LaHSe (P63/mmc), (10-11) surface by r²SCAN+rVV10 => specific surface energy 1.1 J m⁻²
SrZnCl₄ (I4₁/a) by r²SCAN+rVV10 => enthalpy of formation -2.2 eV atom⁻¹